formula, symmetry, case, theory, remark, result
θ-alumina, C2/m, H_i-V_Al associate, DFT-HSE06, v_Al(-3) may not be converged, binding energy Eb (energy cost of separating the pair) for Fermi level in the middle of the gap 3.14 eV
monoclinic Cu2HgGeSeS3, Cm, "point defect V_Se, in the growth that favours it most", r2SCAN with HSE06 band edges, -, formation energy for EF in the middle of the band gap 0.97 eV
monoclinic BaV(PO4)2, C2/m, "(100)-oriented surface, outermost layer O, subsurface O", r2SCAN+U, -, sphere-integrated magnetic moment of the topmost vanadium atoms 0.80 μB
CuPtPSe2, Cmc21, "(010) surface, ending in Cu over Se", DFT-r2SCAN, -, surface energy 0.5 J m⁻²
ZnBeTe2, Pmn21, "(010) surface, ending in Te over Zn, from the bulk band edges", DFT-HSE06, -, IP 5.4 eV
tetragonal BaGe2As2, P4_2mc, "point defect Si_As, in the growth that favours it most", r2SCAN+rVV10 with HSE06 band edges, -, formation energy for EF in the middle of the band gap 1.34 eV
triclinic KNa2P3O9, P-1, "point defect Mg_Na, site 2i at 0.23 0.93 0.83, in the growth that favours it most", r2SCAN with HSE06 band edges, further charges may be stable, defect formation energy at the valence band maximum (q = +1) -3.18 eV
α-strontium cyanamide, -, "point defect O_N, site 4c at 0.42 0.25 0.32", DD-RSH-CAM, -, (0/+) level relative to the valence band maximum 4.36 eV; donor ionization energy (0/+) 2.03 eV; acceptor ionization energy (-/0) 4.59 eV; (-/0) level's depth below the conduction band minimum 1.80 eV
SrGa2O4, P21/c, "Ga on Sr's site, site 4e at 0.22 0.61 0.23", DFT-HSE06, -, zero-phonon line (ZPL) for hole capture at q = 0 2.73 eV; lattice relaxation energy for hole capture by the 0 charge state 1.49 eV; avg. phonon energy (h⁺ capture at q = 0) 51 meV; classical barrier height Eb for nonradiative h⁺ capture at q = 0 0.26 eV; PL peak position for radiative hole capture by the 0 charge state 1.24 eV; emission FWHM at 300 K for hole capture in charge state 0 0.75 eV
trigonal SrGeTeO6, P312, point defect Li_Sr, r2SCAN with HSE06 band edges, further charges may be stable, ZPL energy for electron capture by the 0 charge state 3.59 eV; reorganisation energy λ for electron capture by a centre of charge 0 1.25 eV; mean phonon energy ħω for electron capture at q = 0 63 meV; lower bound on the Huang–Rhys factor S for electron capture in charge state 0 19.9; classical energy barrier to non-radiative electron capture by the defect in charge state 0 1.09 eV; PL peak position for radiative electron capture by the 0 charge state 2.34 eV
orthorhombic ZnSnAsP, I2_12_12_1, point defect Li_Zn, DFT-HSE06, -, acceptor ionization energy (-/0) 0.02 eV; (-/0) level's depth below the conduction band minimum 1.12 eV
tetragonal CaMg3SiN4, I4_1/a, point defect V_Ca, r2SCAN with HSE06 band edges, further charges may be stable, (2-/-) level relative to the valence band maximum 1.14 eV; (2-/-) level's depth below the conduction band minimum 2.56 eV
tetragonal FeV2O4, I4_1/a, "(110)-oriented surface, outermost layer a half layer of Fe, subsurface V2O4, from the bulk band edges", r2SCAN+U, -, electron affinity (EA) 3.0 eV
Zn2OS, I-42d, S on Zn's site, r2SCAN with HSE06 band edges, further charges may be stable, ZPL energy for electron capture by the +2 charge state 1.50 eV; reorganisation energy λ for electron capture by a centre of charge +2 1.48 eV; mean phonon energy ħω for electron capture at q = +2 28 meV; lower bound on the Huang–Rhys factor S for electron capture in charge state +2 52.7; classical energy barrier to non-radiative electron capture by the defect in charge state +2 0.00 eV
monoclinic HZO (HfZrO4), Pc, "V_Zr-F_O associate, an ordered alloy", PBE0, the host may rearrange around F_O–v_Zr(0); F_O–v_Zr can rearrange into a lower defect; the host may rearrange around v_Zr(-1); v_Zr can rearrange into a lower defect, binding energy Eb (energy cost of separating the pair) for F_O^+ + V_Zr^- → (F_O-V_Zr)^0 0.97 eV
monoclinic bismuth nickel manganese oxide (Bi2NiMnO6), C2/c, -, r2SCAN+U, -, cell volume per atom 12 A^3/atom
MgNbRu2, P4/mmm, "(101) surface, ending in half a plane of Mg over Ru", DFT-r2SCAN, -, tensile surface stress τ averaged over in-plane directions 1.9 N/m
C16H12NiO12, P-1, "(011) surface, ending in O over H and CH, from the bulk band edges", DFT-HSE06, -, IP 7.3 eV
monoclinic C10H14Cl2N4O7P2, C2/c, -, r2SCAN+rVV10 with HSE06 band edges, -, p-type Fermi-level pinning energy relative to the valence band maximum 1.28 eV
zincospiroffite (Zn2Te3O8), -, "(111)-oriented surface, outermost layer Te, subsurface ZnO3, from the bulk band edges", DFT-r2SCAN, -, IP 6.5 eV
tetragonal Ca4Pt3Au, P4/mmm, "(101)-oriented surface, outermost layer a half layer of Pt, subsurface 2 Ca", DFT-r2SCAN, -, tensile surface stress τ averaged over in-plane directions 0.9 N/m
cubic HfSn, P2_13, "(100)-oriented surface, outermost layer HfSn, subsurface HfSn", DFT-r2SCAN, -, work function φ 3.9 eV
2H-gallium antimonide, -, "(11-20)-oriented surface, outermost layer GaSb, subsurface GaSb", r2SCAN+rVV10, -, perpendicular relaxation of the outermost gallium atoms away from the slab's central plane -0.51 Å; perpendicular relaxation of the outermost antimony atoms away from the slab's central plane 0.23 Å
orthorhombic CrThS3, Pnma, "(100)-oriented surface, outermost layer 2 S, subsurface Th and S, from the bulk band edges", DFT-HSE06, -, electron affinity (EA) 3.7 eV